Relaxed structures from a DFT study of these cases:
- MoCl5 adsorbed on a full inhibitor layer of iodoethane (bound by EtI → C2H5* + I*; 1.7 per nm²) on bare TiN(100)
- the reaction MoCl5 → MoCl4* + Cl* at a full inhibitor layer of iodoethane (bound by EtI → C2H5* + I*; 1.7 per nm²) on bare TiN(100)
- MoCl5 adsorbed on a full inhibitor layer of iodoethane (bound by EtI → C2H5* + I*; 1.7 per nm²), less one molecule per cell, on bare TiN(100)
- the reaction MoCl5 → MoCl4* + Cl* at a full inhibitor layer of iodoethane (bound by EtI → C2H5* + I*; 1.7 per nm²), less one molecule per cell, on bare TiN(100)

They can include metastable forms and reference structures, such as a clean host or a free molecule. Learned potentials proposed many of the starting structures, and made any amorphous part.

A slab (C4H10I2N80Ti80), relaxed in r2SCAN+rVV10 with the first 80 atoms held:
176
Lattice="13.3585 0 0 0 13.3585 0 0 0 25" pbc="T T F"
N 0 0 6
N 6.679 0 6
Ti 4.676 0.668 6
Ti 11.355 0.668 6
N 2.672 1.336 6
N 9.351 1.336 6
Ti 0.668 2.004 6
Ti 7.347 2.004 6
N 5.343 2.672 6
N 12.023 2.672 6
Ti 3.34 3.34 6
Ti 10.019 3.34 6
N 1.336 4.008 6
N 8.015 4.008 6
Ti 6.011 4.676 6
Ti 12.691 4.676 6
N 4.008 5.343 6
N 10.687 5.343 6
Ti 2.004 6.011 6
Ti 8.683 6.011 6
N 0 6.679 6
N 6.679 6.679 6
Ti 4.676 7.347 6
Ti 11.355 7.347 6
N 2.672 8.015 6
N 9.351 8.015 6
Ti 0.668 8.683 6
Ti 7.347 8.683 6
N 5.343 9.351 6
N 12.023 9.351 6
Ti 3.34 10.019 6
Ti 10.019 10.019 6
N 1.336 10.687 6
N 8.015 10.687 6
Ti 6.011 11.355 6
Ti 12.691 11.355 6
N 4.008 12.023 6
N 10.687 12.023 6
Ti 2.004 12.691 6
Ti 8.683 12.691 6
Ti 0 0 8.112
Ti 6.679 0 8.112
N 4.676 0.668 8.112
N 11.355 0.668 8.112
Ti 2.672 1.336 8.112
Ti 9.351 1.336 8.112
N 0.668 2.004 8.112
N 7.347 2.004 8.112
Ti 5.343 2.672 8.112
Ti 12.023 2.672 8.112
N 3.34 3.34 8.112
N 10.019 3.34 8.112
Ti 1.336 4.008 8.112
Ti 8.015 4.008 8.112
N 6.011 4.676 8.112
N 12.691 4.676 8.112
Ti 4.008 5.343 8.112
Ti 10.687 5.343 8.112
N 2.004 6.011 8.112
N 8.683 6.011 8.112
Ti 0 6.679 8.112
Ti 6.679 6.679 8.112
N 4.676 7.347 8.112
N 11.355 7.347 8.112
Ti 2.672 8.015 8.112
Ti 9.351 8.015 8.112
N 0.668 8.683 8.112
N 7.347 8.683 8.112
Ti 5.343 9.351 8.112
Ti 12.023 9.351 8.112
N 3.34 10.019 8.112
N 10.019 10.019 8.112
Ti 1.336 10.687 8.112
Ti 8.015 10.687 8.112
N 6.011 11.355 8.112
N 12.691 11.355 8.112
Ti 4.008 12.023 8.112
Ti 10.687 12.023 8.112
N 2.004 12.691 8.112
N 8.683 12.691 8.112
N 0.004 0.009 10.243
N 6.677 0.001 10.244
Ti 4.663 0.646 10.227
Ti 11.345 0.666 10.223
N 2.672 1.337 10.248
N 9.352 1.347 10.244
Ti 0.683 2.039 10.223
Ti 7.352 2.002 10.225
N 5.34 2.674 10.246
N 12.022 2.672 10.243
Ti 3.317 3.347 10.223
Ti 10.028 3.379 10.224
N 1.333 4.007 10.244
N 8.014 4.008 10.247
Ti 6.022 4.705 10.224
Ti 12.697 4.679 10.232
N 4.006 5.344 10.244
N 10.691 5.342 10.243
Ti 1.986 5.975 10.23
Ti 8.687 6.009 10.228
N 0 6.679 10.247
Ti 4.685 7.345 10.224
Ti 11.344 7.307 10.225
N 2.67 8.011 10.248
N 9.351 8.016 10.246
Ti 0.663 8.68 10.23
Ti 7.336 8.658 10.226
N 12.02 9.34 10.242
N 5.341 9.351 10.248
Ti 3.345 10.042 10.223
Ti 10.026 10.021 10.223
N 1.335 10.687 10.244
N 8.009 10.681 10.244
Ti 5.992 11.362 10.223
Ti 12.69 11.356 10.222
N 10.686 12.023 10.237
Ti 2.021 12.688 10.226
Ti 8.682 12.691 10.223
N 6.682 6.681 10.265
N 4.006 12.023 10.262
Ti 6.669 -0.001 12.245
Ti 9.344 1.331 12.236
Ti 5.354 2.67 12.228
Ti 12.021 2.672 12.233
Ti 8.012 4.016 12.248
Ti 4.013 5.349 12.243
Ti 2.667 8.023 12.233
Ti 9.344 8.015 12.243
Ti 12.025 9.358 12.233
Ti 1.338 10.692 12.245
Ti 8.017 10.689 12.232
Ti 10.686 12.024 12.233
Ti 13.351 13.353 12.227
N 4.68 0.685 12.343
Ti 2.674 1.331 12.264
N 0.654 1.994 12.335
N 3.354 3.343 12.333
N 6.004 4.661 12.332
N 12.7 4.666 12.331
N 8.699 6.008 12.33
Ti 13.356 6.677 12.26
N 4.659 7.354 12.338
N 11.35 7.361 12.336
N 7.351 8.699 12.343
Ti 5.342 9.352 12.255
N 3.331 10.003 12.333
N 6.026 11.351 12.33
N 1.985 12.698 12.34
N 11.352 0.671 12.383
N 7.346 2.006 12.383
N 10.017 3.338 12.373
N 2.004 6.014 12.374
Ti 6.667 6.687 12.416
N 0.664 8.683 12.386
N 10.018 10.019 12.381
N 12.688 11.357 12.383
Ti 4.006 12.019 12.414
N 8.681 12.69 12.383
Ti 1.344 3.995 12.527
Ti 10.68 5.347 12.53
H 2.984 2.105 14.645
C 10.978 5.439 14.649
H 13.062 6.124 14.625
C 1.488 3.712 14.653
H 1.314 1.551 14.899
H 11.151 4.403 14.974
H 2.132 4.52 15.028
H 11.871 7.394 14.995
C 2.018 2.361 15.116
H 0.493 3.892 15.079
H 10.023 5.746 15.096
C 12.104 6.337 15.141
I 6.678 6.618 15.178
I 4.025 11.955 15.18
H 2.223 2.308 16.191
H 12.34 6.203 16.203

A slab (C4Cl5H10I2MoN80Ti80, net moment 0.9 μB), relaxed in r2SCAN+rVV10 with the first 80 atoms held:
182
Lattice="13.3585 0 0 0 13.3585 0 0 0 22.5" pbc="T T F"
N 0 0 6
N 6.679 0 6
Ti 4.676 0.668 6
Ti 11.355 0.668 6
N 2.672 1.336 6
N 9.351 1.336 6
Ti 0.668 2.004 6
Ti 7.347 2.004 6
N 5.343 2.672 6
N 12.023 2.672 6
Ti 3.34 3.34 6
Ti 10.019 3.34 6
N 1.336 4.008 6
N 8.015 4.008 6
Ti 6.011 4.676 6
Ti 12.691 4.676 6
N 4.008 5.343 6
N 10.687 5.343 6
Ti 2.004 6.011 6
Ti 8.683 6.011 6
N 0 6.679 6
N 6.679 6.679 6
Ti 4.676 7.347 6
Ti 11.355 7.347 6
N 2.672 8.015 6
N 9.351 8.015 6
Ti 0.668 8.683 6
Ti 7.347 8.683 6
N 5.343 9.351 6
N 12.023 9.351 6
Ti 3.34 10.019 6
Ti 10.019 10.019 6
N 1.336 10.687 6
N 8.015 10.687 6
Ti 6.011 11.355 6
Ti 12.691 11.355 6
N 4.008 12.023 6
N 10.687 12.023 6
Ti 2.004 12.691 6
Ti 8.683 12.691 6
Ti 0 0 8.112
Ti 6.679 0 8.112
N 4.676 0.668 8.112
N 11.355 0.668 8.112
Ti 2.672 1.336 8.112
Ti 9.351 1.336 8.112
N 0.668 2.004 8.112
N 7.347 2.004 8.112
Ti 5.343 2.672 8.112
Ti 12.023 2.672 8.112
N 3.34 3.34 8.112
N 10.019 3.34 8.112
Ti 1.336 4.008 8.112
Ti 8.015 4.008 8.112
N 6.011 4.676 8.112
N 12.691 4.676 8.112
Ti 4.008 5.343 8.112
Ti 10.687 5.343 8.112
N 2.004 6.011 8.112
N 8.683 6.011 8.112
Ti 0 6.679 8.112
Ti 6.679 6.679 8.112
N 4.676 7.347 8.112
N 11.355 7.347 8.112
Ti 2.672 8.015 8.112
Ti 9.351 8.015 8.112
N 0.668 8.683 8.112
N 7.347 8.683 8.112
Ti 5.343 9.351 8.112
Ti 12.023 9.351 8.112
N 3.34 10.019 8.112
N 10.019 10.019 8.112
Ti 1.336 10.687 8.112
Ti 8.015 10.687 8.112
N 6.011 11.355 8.112
N 12.691 11.355 8.112
Ti 4.008 12.023 8.112
Ti 10.687 12.023 8.112
N 2.004 12.691 8.112
N 8.683 12.691 8.112
N 0 0.012 10.243
Ti 4.693 0.694 10.218
Ti 11.326 0.651 10.228
N 2.672 1.332 10.239
Ti 0.676 2.048 10.219
Ti 7.343 1.984 10.242
N 12.022 2.665 10.245
Ti 3.336 3.352 10.218
Ti 10.035 3.368 10.232
N 1.334 4.009 10.234
N 8.014 4.001 10.247
Ti 6.008 4.667 10.218
Ti 12.692 4.677 10.228
N 4.005 5.347 10.243
N 10.689 5.342 10.232
Ti 1.983 5.975 10.231
Ti 8.683 6.007 10.22
N 0.001 6.684 10.242
Ti 4.689 7.335 10.221
Ti 11.347 7.303 10.219
N 2.673 8.002 10.245
N 9.357 8.018 10.241
Ti 0.682 8.702 10.221
Ti 7.346 8.668 10.211
N 12.016 9.341 10.244
N 5.34 9.353 10.242
Ti 3.322 10.022 10.216
Ti 10.007 10.054 10.224
Ti 6.04 11.366 10.232
Ti 12.704 11.35 10.214
N 4.015 12.026 10.243
Ti 1.998 12.662 10.219
N 6.681 0.001 10.275
N 9.349 1.345 10.282
N 5.343 2.677 10.268
N 6.681 6.673 10.259
N 1.335 10.685 10.253
N 8.016 10.686 10.27
N 10.687 12.025 10.272
Ti 8.686 12.692 10.363
Ti 2.675 1.339 12.223
Ti 12.05 2.68 12.249
Ti 8.002 4.025 12.242
Ti 4.009 5.352 12.247
Ti 2.665 8.03 12.241
Ti 9.356 7.995 12.231
Ti 5.338 9.333 12.233
Ti 12.041 9.349 12.23
Ti 3.98 11.998 12.238
Ti 0.021 13.347 12.23
N 4.648 0.675 12.323
N 11.38 0.679 12.333
N 0.675 1.992 12.323
N 7.333 2.023 12.336
N 3.318 3.348 12.294
N 10.029 3.369 12.334
N 6.009 4.685 12.29
N 12.696 4.675 12.333
N 8.696 6.008 12.319
Ti 13.353 6.673 12.25
N 4.659 7.351 12.336
N 11.355 7.357 12.324
N 0.662 8.662 12.332
N 7.341 8.663 12.281
N 3.354 10.009 12.326
N 10.039 9.992 12.318
N 5.991 11.333 12.325
N 12.715 11.345 12.284
N 2.01 12.705 12.336
Ti 6.599 0.027 12.399
Ti 9.384 1.384 12.417
N 2.003 6.011 12.377
Ti 6.67 6.687 12.435
Ti 8.01 10.629 12.414
Ti 1.337 10.683 12.42
Ti 10.73 12.009 12.436
N 8.673 12.693 12.364
Ti 5.331 2.705 12.505
Ti 1.349 3.999 12.545
Ti 10.677 5.35 12.548
Mo 8.764 12.599 14.396
H 12.938 6.191 14.635
H 12.47 3.121 14.661
C 1.213 3.773 14.656
C 10.833 5.552 14.655
Cl 5.156 2.935 14.767
Cl 8.038 10.349 14.84
Cl 6.49 13.262 14.839
Cl 9.439 1.524 14.856
Cl 11.013 11.906 14.86
H 2.179 3.379 14.999
H 10.893 4.526 15.041
H 9.877 5.956 15.013
H 0.278 1.844 15.05
H 1.144 4.792 15.056
I 6.708 6.696 15.146
H 11.782 7.468 15.068
C 0.069 2.91 15.173
C 11.991 6.4 15.168
I 1.368 10.644 15.159
H 13.209 3.074 16.234
H 12.228 6.218 16.222
